First-principles data

[GW (G0W0@PBE)] orthorhombic AlBN2 [No. 51]: computed direct gap Eg,dir = 4.070 eV
[HSE06@PBE] orthorhombic Zr2PbSrO6 [No. 25], under an applied pressure of 7.5 GPa: computed direct gap Eg,dir = 5.024 eV
[DFT-HSE06] MoWS4, two-dimensional crystal: computed direct gap Eg,dir = 2.438 eV
[LAK] orthorhombic Zr2HfBa3O9 [No. 65]: computed direct gap Eg,dir = 4.236 eV